When the (0 1 0) face of monoclinic CoNiAl5 [No. 8] (film 7.0 angstroms in thickness) is calculated with DFT (PBE), the density of states N(E) averaged over approximately E_F ± 0.2 eV is 0.586 states/eV per atom.
We ran DFT (PBE) on B2 CoAl [Pm-3m] and found that its density of states N(E) averaged over approximately E_F ± 0.2 eV is 0.443 states/eV per atom and its Fermi-surface average of v_F is 3.065 10⁵ m/s.